Calculated properties

Task: estimate the r²SCAN result for monoclinic GaMg$_8$Sn$_2$ (space group C2/m).
Answer: interband part of Im ε(ω) at a photon energy of 3 eV 12 and interband part of Im ε(ω) at a photon energy of 5 eV 1.9